Simulation summary

At the EV93 level, MgBe$_4$SSe$_4$ (R3m) ((10$\bar{1}$0)-plane biaxial strain: +3%) shows a directionally averaged hole effective mass (harmonic mean) of 0.644 m_0. At the r²SCAN+rVV10 level, BaGe$_3$O$_4$ (P$\bar{6}$2c) (keeping the BaSn$_3$O$_4$ lattice) shows a directionally averaged hole effective mass (harmonic mean) of 1.076 m_0. At the vdW-DF2 level, CaClI (C2/m) (remark: doubtful) shows a directionally averaged hole effective mass (harmonic mean) of 1.369 m_0. According to LDA, hexagonal WO3 (P6/mmm) (-1% biaxial strain in the (11-20) plane) (remark: doubtful) has a directionally averaged hole effective mass (harmonic mean) of 1.709 m_0. At the BLYP level, CsIF$_2$ (P6$_3$/mmc) shows a directionally averaged hole effective mass (harmonic mean) of 2.300 m_0, a Hill-averaged shear modulus G$_H$ of 2.71 GPa, a Young's modulus (Voigt–Reuss–Hill average) of 7.59 GPa, an elastic constant C$_{11}$ of 16.92 GPa and an elastic constant C$_{12}$ of 8.98 GPa. According to GLLB-SC, C$_6$H$_2$F$_4$O$_2$ (P2$_1$/c) ((010)-plane biaxial strain: +2%) (remark: doubtful) has a directionally averaged hole effective mass (harmonic mean) of 8.726 m_0. At the r²SCAN+D3(BJ) level, C10H4Br2N4S4 (P21/c) (at 3 GPa) shows a directionally averaged hole effective mass (harmonic mean) of 1.055 m_0. According to PBEsol, SiC (P3m1) ((11$\bar{2}$0)-plane biaxial strain: +2%) has a directionally averaged hole effective mass (harmonic mean) of 0.598 m_0, an E(ε) − E(0) of 13.91 meV atom⁻¹ and an average in-plane normal stress (+ tensile, − compressive) of 10.46 GPa. When unstrained SiC (α, P63mc) is measured, the hole mass is 1 m_e (weighted average). At the PBEsol level, n = 2 Ruddlesden–Popper Sr$_3$Ti$_2$O$_7$ shows a directionally averaged hole effective mass (harmonic mean) of 1.350 m_0. At the PBEsol level, Zn$_2$SiO$_4$-V (Imma) ((100)-plane biaxial strain: -1.2%) shows a directionally averaged hole effective mass (harmonic mean) of 1.181 m_0, an E(ε) − E(0) of 2.926 meV atom⁻¹ and an average in-plane normal stress (+ tensile, − compressive) of -3.658 GPa. At the PBEsol level, BeHg$_2$ZnTe$_4$ (beryllium mercury zinc telluride) (P$\bar{4}$m2) shows a directionally averaged hole effective mass (harmonic mean) of 0.091 m_0, a Hill-averaged shear modulus G$_H$ of 20.02 GPa, a Young's modulus (Voigt–Reuss–Hill average) of 52.74 GPa, an elastic constant C$_{11}$ of 77.81 GPa and an elastic constant C$_{12}$ of 25.46 GPa. At the r²SCAN level, Ba5TaSb3O15 (P3m1) shows a directionally averaged hole effective mass (harmonic mean) of 1.552 m_0.